compound, symmetry, case, functional, remark, result
Be4B, P4/nmm, "(100) surface, 10.0 Å film", DFT-PBEsol, -, density of states within about 0.2 eV of the Fermi energy 0.116 states/eV per atom
Y₂PdGa₂, "C2/m, #12", -, DFT-r2SCAN, -, density of states within about 0.2 eV of the Fermi energy 0.599 states/eV per atom
Zr₃Fe₂Rh, "P4/mmm, #123", -, DFT-HSE06, -, density of states within about 0.2 eV of the Fermi energy 0.476 states/eV per atom; spin polarisation of the electronic states near the Fermi level -0.37 %; max. atomic spin moment ms 2.552 μB
Zr₅Al₃ (101) surface, "I4/mcm, #140", 4.8-Å-thick slab, DFT-PBEsol, -, density of states within about 0.2 eV of the Fermi energy 1.179 states/eV per atom
Ta8W, I4/mmm, "(100) surface, 9.8 Å film", DFT-r2SCAN, -, density of states within about 0.2 eV of the Fermi energy 0.866 states/eV per atom
Zr₂PdSe₆ (001) surface, "C2/m, #12", 10.1-Å-thick slab, WC, -, density of states within about 0.2 eV of the Fermi energy 0.657 states/eV per atom
Pd₆AuSb₂ (010) surface, "C2/m, #12", 6.2-Å-thick slab, DFT-HSE06, -, density of states within about 0.2 eV of the Fermi energy 0.316 states/eV per atom
ZrV₂Ru₃ (110) surface, "P4/mmm, #123", 6.3-Å-thick slab, DFT-r2SCAN, -, density of states within about 0.2 eV of the Fermi energy 1.005 states/eV per atom
TaRuCu₂ (100) surface, "I4/mmm, #139", 9.1-Å-thick slab, DFT (LDA), -, density of states within about 0.2 eV of the Fermi energy 0.588 states/eV per atom
BaPdZn₂ (001) surface, "Cmcm, #63", 15.1-Å-thick slab, r2SCAN+SOC, -, density of states within about 0.2 eV of the Fermi energy 0.495 states/eV per atom
SrPt₂GaGe, "P4/nmm, #129", -, DFT-HSE06, -, density of states within about 0.2 eV of the Fermi energy 0.449 states/eV per atom
HfPdAgIn (110) surface, "F4̄3m, #216", 7.0-Å-thick slab, DFT-PBEsol, doubtful, density of states within about 0.2 eV of the Fermi energy 0.767 states/eV per atom
MgPd₅Ag₄ (101) surface, "P4/mmm, #123", 9.3-Å-thick slab, DFT-HSE06, -, density of states within about 0.2 eV of the Fermi energy 0.203 states/eV per atom
chromium monogermanide, -, "slab model of the (101̄0) surface, approximately 12 Å thick, with Pb on the outermost Ge sites", DFT-r2SCAN, doubtful, density of states within about 0.2 eV of the Fermi energy 0.683 states/eV per atom; spin polarisation of the electronic states near the Fermi level 19.93 %; max. atomic spin moment ms 2.900 μB
MgAuIn, "F4̄3m, #216", -, TASK, -, density of states within about 0.2 eV of the Fermi energy 0.355 states/eV per atom; ⟨vF⟩ 11.75 10⁵ m/s
BaIr₂Sn₂, "P4/nmm, #129", -, r2SCAN+D3(BJ)-ATM, -, density of states within about 0.2 eV of the Fermi energy 0.548 states/eV per atom